Calculated properties

formula, space group, case, functional, "near-Fermi-level density of states (DOS, window half-width ≈ 0.2 eV) [states/eV per atom]"
RuIrNiCu, Pmm2, "(110) surface, 8.7 Å film", PW91, 1.158
HfRh3, Pm-3m, "(111) surface, 4.5 Å film", DFT-r2SCAN, 1.082
L12 Zr₃Al, -, "(111) facet, slab thickness = 10.1 Å", DFT-PBEsol, 1.501
MoGe, "P6/mmm, hexagonal", "(101̄0) facet, slab thickness = 6.2 Å", revPBE, 0.760
SrHfTe₆, "Amm2, orthorhombic", -, PBE+D3(BJ), 0.353
LiBC₅, -, "slab cut parallel to the (010) plane, ~12 Å thick ({10-10} of the parent hexagonal lattice), outermost C replaced by Si", DFT-PBE, 0.045
Hf₂Ti₂C₃N, "R3̄m, rhombohedral", "(112̄0) facet, slab thickness = 7.9 Å", DFT-PBEsol, 0.299
LaScSb, "I4/mmm, tetragonal", "(100) facet, slab thickness = 9.0 Å", DFT-PBE, 1.469